First-principles data

Ba$_{3}$SiO$_{5}$ (space group P$\bar{4}$3m) by r²SCAN -> elastic constant C$_{11}$ 113 GPa, elastic constant C$_{12}$ 65.3 GPa, elastic constant C$_{44}$ 37.3 GPa
CoSi$_{3}$P$_{3}$ (space group P2$_{1}$) by r²SCAN -> elastic constant C$_{44}$ 88.3 GPa, elastic constant C$_{55}$ 111 GPa, elastic constant C$_{66}$ 73.2 GPa, elastic constant C$_{15}$ -0.8 GPa, elastic constant C$_{25}$ -3.6 GPa, elastic constant C$_{35}$ -0.5 GPa
Na$_{2}$CoGeO$_{4}$ (space group Pc) by r2SCAN+U -> elastic constant C$_{46}$ 1.4 GPa
barium gallium tin oxide Ba$_{3}$GaSn$_{2}$O$_{9}$ (space group P$\bar{3}$m1) by r²SCAN -> elastic constant C$_{11}$ 259 GPa, elastic constant C$_{12}$ 97.9 GPa, elastic constant C$_{13}$ 95.8 GPa, elastic constant C$_{33}$ 266 GPa, elastic constant C$_{44}$ 76.5 GPa, elastic constant C$_{14}$ 4.8 GPa
Ni-Au compound NiAu$_{5}$ (space group C2/m) by r²SCAN -> elastic constant C$_{44}$ 42.5 GPa, elastic constant C$_{55}$ 30.0 GPa, elastic constant C$_{66}$ 41.6 GPa, elastic constant C$_{15}$ -19.9 GPa, elastic constant C$_{25}$ -2.0 GPa, elastic constant C$_{35}$ 23.3 GPa
cesium gold fluoride CsAuF$_{4}$ (space group Immm) by r²SCAN -> elastic constant C$_{44}$ 9.7 GPa, elastic constant C$_{55}$ 9.8 GPa, elastic constant C$_{66}$ 4.2 GPa
Co$_{9}$Ge$_{4}$B$_{2}$ (space group I$\bar{4}$2m) by r²SCAN -> elastic constant C$_{11}$ 341 GPa, elastic constant C$_{12}$ 144 GPa, elastic constant C$_{13}$ 143 GPa, elastic constant C$_{33}$ 321 GPa, elastic constant C$_{44}$ 90.8 GPa, elastic constant C$_{66}$ 96.3 GPa
Cu6MnTaS8 (space group P-4m2) by r²SCAN -> elastic constant C$_{11}$ 75.4 GPa, elastic constant C$_{12}$ 35.5 GPa, elastic constant C$_{13}$ 18.4 GPa, elastic constant C$_{33}$ 93.7 GPa, elastic constant C$_{44}$ 19.6 GPa, elastic constant C$_{66}$ 36.2 GPa